Computed values

Crystal  Symmetry  System  Method  Mean C 1s binding energy with a core hole [eV]  Range of the C 1s binding energies over the sites [eV]
Ti3NbC2  R-3m  element: C  r2SCAN, with a core hole  282.03  0.25